MnCoTe2 [P-4m2] was studied in rVV10 (remark: doubtful), where its cell volume per atom equals 24 Å³ per atom. Sc6PtSeS [P-6, no. 174] was studied in DFT (PBEsol), where its incompressibility equals 90 GPa. The Lu_Ba defect (12-fold site) in Ba3SrNb2O9 [P-3m1, no. 164] (1 in 9) was studied in WC, where its calculated largest gap near E_F equals 2.816 eV and its calculated energy of the lowest unoccupied state relative to the highest occupied state equals 0.000 eV. ordered Na0.5Li0.5BC [Pmm2, no. 25] was studied in LAK, where its calculated energy band gap equals 0.0 eV. A (110)-oriented film of Al2Se3 (about 7 Å thick) was studied in HSE06 hybrid DFT, where its ionization potential equals 6.8 eV. La2RhPtP2 [P3m1, no. 156] was studied in r2SCAN meta-GGA, where its electronic density of states near the Fermi level (within about 0.4 eV) equals 0.410 states/eV per atom. The Fe_Rh defect in BaRh3B2 [P6/mmm, no. 191] (1 in 18) was studied in r2SCAN meta-GGA, where its ΔE_sub equals 1.9 eV. Within r2SCAN meta-GGA, LiBa2Sr2B3N6 [Fmmm] is found to have an electron effective mass m* of 0.42 m_0. Within HSE06 hybrid DFT, Si substituting for B in In2AlBSb4 [Pmm2] (1 in 4) is found to have a calculated energy of the lowest unoccupied state relative to the highest occupied state of 0.000 eV. Within r2SCAN meta-GGA, the (110) surface of WMn2Al [Fm-3m] (4.1 Å film) is found to have an electronic density of states near the Fermi level (within about 0.2 eV) of 0.690 states/eV per atom, a spin polarization around the Fermi energy of -25.78 % and a highest spin magnetic moment among all atomic sites of 2.914 μB. Within HSE06 hybrid DFT, Ga substituting for Si in BeSiSb2 [I-42d] (1 in 8) (remark: doubtful: it includes the strain energy of another functional's geometry) is found to have a ΔE_sub of -0.1 eV. ScPdNiGa [F-43m, no. 216] was studied in DFT (PBEsol), where its electronic density of states near the Fermi level (within about 0.2 eV) equals 0.540 states/eV per atom, its average Fermi velocity equals 5.405 10⁵ m/s, its Voigt–Reuss–Hill shear modulus equals 37.52 GPa, its Young's modulus E in the Hill approximation equals 103.7 GPa, its C11 equals 173.0 GPa and its C12 equals 132.9 GPa. The Sc_Zr defect in Zr3Au2Al [Fd-3m, no. 227] (1 in 12) was studied in r2SCAN meta-GGA, where its a-axis length equals 12.36 Å, its average distance from the dopant site to its 14 nearest neighbors equals 3.196 Å and its volume change per atom equals -0.076 %. Within r2SCAN+SOC, the (100) surface of MgCe2Cu2 [P4/mbm] (3.9 Å film) (remark: doubtful: it includes the strain energy of another functional's geometry) is found to have a surface formation energy of 1.1 J m-2. Within r2SCANh, ordered Mg0.5Cd0.5SiP2 [I-4, no. 82] is found to have a calculated largest gap near E_F of 2.202 eV and a calculated energy of the lowest unoccupied state relative to the highest occupied state of 2.202 eV. The neutral Vac_Cu defect (7-fold site) in CaCu6Sb4 [P3, no. 143] (33-atom cell) was studied in DFT (PBEsol), where its electronic density of states near the Fermi level (within about 0.4 eV) equals 0.368 states/eV per atom. Within HSE06 hybrid DFT, the neutral Vac_Mg defect (site 1 of 3) in Mg3Ga2O6 [R3m, no. 160] (33-atom cell) is found to have a calculated largest gap near E_F of 2.087 eV, a calculated energy of the lowest unoccupied state relative to the highest occupied state of 0.000 eV, a total magnetic moment per cell of 2 μB and a highest spin magnetic moment among all atomic sites of 0.736 μB. Within PET-OMat-S (machine-learned potential), a (001)-oriented FeGeO3 clinopyroxene surface [C2/c, no. 15] (10.0 Å film) is found to have a surface formation energy of 1.0 J m-2. Within r2SCAN meta-GGA, Rb2PdO2 [Immm, no. 71] is found to have an electron effective mass m* of 2.07 m_0. A sheet of W2SeTe3 [Pmc21] (3 layers) was studied in HSE12s (remark: doubtful), where its conduction band minimum below the vacuum level equals 3.4 eV. Within HSE06 hybrid DFT, a (001)-oriented Rb2GeBr2I2 surface [I4/mmm, no. 139] (9.1 Å film) is found to have a conduction band minimum below the vacuum level of 3.3 eV. A neutral Ga vacancy (site 2 of 7) in Ga7P4As2Sb [Cm] (42-atom cell, from the pure elements) was studied in r2SCAN+rVV10 (remark: doubtful: it includes the strain energy of another functional's geometry), where its defect formation energy equals 4.1 eV. Within HSE12s, the Au_Cu defect (next to 4 Cr and 8 Pt) in CrPt4Cu3 [C2/m, no. 12] (1 in 12) is found to have an electronic density of states near the Fermi level (within about 0.4 eV) of 0.324 states/eV per atom, a total magnetic moment per cell of 14.45 μB and a highest spin magnetic moment among all atomic sites of 3.433 μB. BaSrAu2P2 [I-4m2] was studied in DFT (PBEsol) (remark: doubtful: it relaxed to a cell whose proportions differ from the given one's by over 8%), where its electronic density of states near the Fermi level (within about 0.4 eV) equals 0.290 states/eV per atom.